Calculated properties

Q: What does r²SCAN give for the LaFe₂Ge₂ (001) surface (space group #139) (La-terminated, with Ge beneath and, on the other side, Ge-terminated, with 2 Fe beneath)?
A: The avg. surface energy γs is 1.42 J m-2 and the half the trace of the mean surface stress tensor (tensile positive) is 0.4 N/m.

Q: What does r²SCAN give for a (0001) slab of strontium sulfoapatite (Sr₁₀(PO₄)₆S) (Sr-terminated, with 3 O beneath)?
A: The directionally averaged tensile surface stress is 0.4 N/m.

Task: estimate the HSE06 result for a Sc-on-Mg substitution in MgAl₂S₄ (space group #62) (remark: further charges may be stable).
Answer: ε(0/+) − Ev 3.25 eV and donor ionization energy (0/+) 0.81 eV

Task: estimate the r²SCAN+rVV10 with HSE06 band edges result for BaGeSiS₄ (space group #11).
Answer: n-type Fermi-level limit below the conduction band edge 1.23 eV

Q: What does r²SCAN give for the CaIrGe₃ (101) surface (space group #107) (Ca-terminated, with Ge beneath and, on the other side, Ge-terminated, with Ge and Ir beneath)?
A: The avg. surface energy γs is 0.96 J m-2 and the half the trace of the mean surface stress tensor (tensile positive) is 1.4 N/m.

Task: estimate the r²SCAN result for the (10-12) surface of KScMo2O8 (space group P-3m1) (ending in half a plane of O over half a plane of O and MoO2).
Answer: E_surf 0.33 J m-2

Task: estimate the HSE06 result for the (011) surface of AgGaTeSe (space group I212121) (ending in Se over Ga, from the bulk band edges).
Answer: CBM depth below vacuum 4.47 eV

Q: What does r²SCAN give for the (Ba_Y + Y_Ba) defect complex in BaY₂O₄ (space group #62) (charge: 0)?
A: The site-exchange energy for two neighboring atoms is 2.36 eV.

Q: What does r²SCAN give for the Cr₄Al₁₁ (100) surface (space group #2) (Al-terminated, with Al and 2 Al beneath)?
A: The work function φ is 4.22 eV.

Q: What does r²SCAN with HSE06 band edges give for an In-on-Zn substitution in ZnAl₁₀O₁₆ (space group #160)?
A: The full width at half maximum of the emission band at 300 K for hole capture at charge 0 is 0.76 eV.

Q: What does r²SCAN+U give for the (10-14) surface of FeIn(BO3)2 (space group R-3) (ending in O over O and FeInB2O2)?
A: The magnetization integrated within the sphere around each topmost Fe atom is 3.90 μB.

Task: estimate the r²SCAN result for the (110) surface of GaTa4Se8 (space group F-43m) (ending in 2 Se over Ta).
Answer: work function φ 4.45 eV